First-principles data

thermal ALD of molybdenum films on Mo(110) from MoCl5, with (CH3)2NNH2 as the second reactant (doses: 10 Pa for 2 s then 100 Pa for 10 s, with 5 s purges) was studied in a mean-field microkinetic model on rev-vdW-DF2 (worse than guessing on published processes) (remark: this model missed its lab check; no growth of Mo, with solid MoCl2 favoured; that may be false, as this functional puts deposition too far uphill), where its net Mo growth per cycle (100 °C) equals 0.00 atoms/nm², its net Mo growth per cycle (200 °C) equals 0.00 atoms/nm², its net Mo growth per cycle (300 °C) equals 0.00 atoms/nm² and its net Mo growth per cycle (400 °C) equals 0.00 atoms/nm². Sb replacing N (Sb<sub>N</sub>) in β-Si<sub>3</sub>N<sub>4</sub> in P6<sub>3</sub>/m, No. 176 (3-coordinate N site, mean N–Si bond length 1.74 Å, spin-only moments 1 μB (charge -1) and 0 μB (charge -2), charge -2 in a higher-lying local minimum) was studied in DFT-r2SCAN (remark: it has rearranged away from the named sites; one charge is never the lowest (negative U); such barriers missed their lab check, and real ones can be far lower), where its classical capture barrier from the configuration-coordinate curves (electron capture at charge -1) equals 0.03 eV, its Marcus capture barrier (electron capture at charge -1) equals 0.04 eV and its Marcus capture barrier (hole capture at charge -2) equals 1.09 eV. Within ωB97M-V//ωB97X-D3(BJ), the gas-phase reaction Al(CH3CH(CH3)O)(CH3)2 + Si(O)(OSiH3)3 → Al(CH3CH(CH3)O)(CH2)(CH3) + Si(OH)(OSiH3)3 (second reactant: a molecular model of a non-bridging oxygen, which is an Si-O radical; surface modeled: silica) (remark: not checked against measurements; the pair has a much lower bound form, so the molecule may stay on the site instead) is found to have a reaction enthalpy at 298 K of -93.1 kJ/mol, a Gibbs energy of reaction at 100 °C and 1 bar of -89.0 kJ/mol, a Gibbs energy of reaction at 200 °C and 1 bar of -88.8 kJ/mol, a Gibbs energy of reaction at 300 °C and 1 bar of -88.9 kJ/mol and a Gibbs energy of reaction at 400 °C and 1 bar of -89.2 kJ/mol. Within HSE06 on r2SCAN+rVV10 geometries, Hf in place of Nb at the 180° domain wall on (11-20) in R3c LiNbO3 (the Y wall, charge -1, defect at (0, 0, 0) of the non-polar parent's rhombohedral cell, one defect per 82 Å² of wall) (remark: not checked against measurements; uncorrected for its images' field, which can attract the wall) is found to have a barrier for the wall to step through the defect (easier direction) of 0.124 eV, a barrier for the wall to step through the defect (harder direction) of 0.125 eV, a highest overall climb for the wall to pass the defect (easier direction) of 0.314 eV and a highest overall climb for the wall to pass the defect (harder direction) of 0.314 eV. CoSi<sub>2</sub> in Fm-3m, No. 225 (CaF2 prototype, tensile axis ∥ [111], all other σ<sub>ij</sub> = 0) was studied in DFT-r2SCAN (remark: the structure may change to another form before the highest stress), where its transverse strain (along [1-10], at 22.5% tensile strain) equals -5.0 %. an La atom inserted into amorphous SiBCN containing 8% H (charge state +1, averaged over cells) was studied in r2SCAN+rVV10 on r2SCAN geometries (remark: not checked against measurements; the glass is a bond-switching model; the guest binds to a flaw of the glass in some cells; a lower path may be missing), where its barrier to migrate 10 Å from its lowest site equals 3.32 eV. Within scalar-relativistic Hartree-Fock, an isolated neutral Co–Mo atom pair (lowest-lying state found, measured from the free-atom dissociation limit) (remark: not checked against measurements) is found to have an interaction energy (1.2 Å apart) of 43.11 eV, an interaction energy (1.3 Å apart) of 29.00 eV, an interaction energy (1.4 Å apart) of 20.83 eV, an interaction energy (1.5 Å apart) of 15.83 eV, an interaction energy (1.6 Å apart) of 12.10 eV and an interaction energy (1.8 Å apart) of 6.615 eV. Within ωB97M-V//ωB97X-D3(BJ), gaseous Si(NH2)(OMe)3 (name: aminotrimethoxysilane) is found to have a change in the cation's energy on relaxing from the neutral's geometry of -0.83 eV. Within r2SCAN+rVV10 with HSE06 band edges, Pt replacing W (Pt<sub>W</sub>) in 2H-WSe<sub>2</sub> (remark: such peaks were too low in GaN) is found to have an emission peak if radiative (hole capture at charge -1) of 0.71 eV. The reaction SiH2* → SiH* + H* (decomposition of an adsorbed fragment; the group's H moves to a surface Si atom that is bonded to its site) bridging neighbouring atoms of two dimers in one row (Si and Si) on Si(001)-(2×1) with no spectator adsorbates around the reaction site (surface cell area 2.36 nm²) was studied in r2SCAN+rVV10 (remark: not checked against measurements; the reference surface relaxed to a lower form), where its reaction energy equals 0.11 eV and its reaction energy (to the product, at the best site found) equals -0.42 eV. Within PBEsol (partly with r2SCAN force constants) + T-matrix and Boltzmann transport, Ge replacing Al (Ge<sub>Al</sub>) in alpha-Al<sub>2</sub>O<sub>3</sub> in R-3c, No. 167 (-1 charge state, excluding phonon scattering by free carriers, isotropic average) (remark: the same calculation in r2SCAN missed its lab check on dopants that give free carriers; the defect's scattering is probably a little low) is found to have a threshold defect concentration (lowering the lattice thermal conductivity at 300 K by 10%) of 2.3e+19 cm⁻³ and a threshold defect concentration (lowering the lattice thermal conductivity at 300 K by 50%) of 4.1e+20 cm⁻³. Within DFT-HSE06, a vacancy of Si next to interstitial H in zinc-blende SiGe in F-43m (an ordered alloy, in its lowest form at each charge) (remark: the spin is unsure; not checked against measurements) is found to have a relaxation volume (charge -1, Fermi level at the valence band top) of -6.5 Å³, a relaxation volume (charge -1, Fermi level at the conduction band bottom) of -3.7 Å³, a slope of the formation energy with tensile biaxial strain in the (001) plane (charge -1, Fermi level at the valence band top) of 44 meV/%, a slope of the formation energy with tensile strain under uniaxial stress along [110] (charge -1, Fermi level at the valence band top, minimum over orientations) of -5 meV/% and a slope of the formation energy with tensile strain under uniaxial stress along [110] (charge -1, Fermi level at the valence band top, maximum over orientations) of 48 meV/%. The reaction Ru(EtCp)(dmpd) → C14H19Ru* + H* (by C-H scission; Ru(EtCp)(dmpd) = (2,4-dimethylpentadienyl)(ethylcyclopentadienyl)ruthenium) at a full inhibitor layer of (dimethylamino)trimethylsilane (bound by SiMe3(NMe2) → SiC5H14N* + ½ H2; 1.9 per nm²) on clean Ru(0001) surface (1.57 nm² surface unit cell) was studied in optB88-vdW//r2SCAN+rVV10 (remark: not checked against measurements; the inhibitors move aside, over an unknown barrier), where its transition-state energy (relative to the separated reactants) equals 0.39 eV, its activation barrier (from the adsorbed state) equals 1.23 eV, its shift of the transition-state energy by the inhibitor (inhibited less uninhibited surface, each at its best site) equals 1.43 eV and its reaction energy (from the separated reactants to the adsorbed products) equals -0.89 eV. Off-center C on Al's site in PtAl2 in Fm-3m was studied in DFT-PBEsol (remark: not checked against measurements), where its formation energy relative to that of C's most stable site (extreme Pt-rich limit, where a native defect costs no energy) equals 2.23 eV, its formation energy relative to that of C's most stable site (extreme Al-rich limit, where a native defect costs no energy) equals 4.02 eV and its formation energy relative to that of C's most stable site (chemical potentials midway between their two extremes) equals 3.13 eV. Within rev-vdW-DF2, ring cleavage of surface-bound cyclo[C(CHC)CCCHCH] to give the open-chain species CCHCHC(C)CHC* on Ir(111) (remark: this method missed its lab check; the saddle has no imaginary mode on a rigid slab; DFT didn't follow the whole path) is found to have an activation barrier from the adsorbed reactant of 0.18 eV. an isolated neutral Ag–Sn atom pair (lowest-lying state found, measured from the free-atom dissociation limit) was studied in scalar-relativistic CCSD(T) (remark: not checked against measurements), where its interaction energy (1.5 Å apart) equals 29.30 eV, its interaction energy (1.6 Å apart) equals 18.43 eV, its interaction energy (1.8 Å apart) equals 6.524 eV, its interaction energy (2 Å apart) equals 1.442 eV, its interaction energy (2.2 Å apart) equals -0.673 eV and its interaction energy (2.4 Å apart) equals -1.468 eV.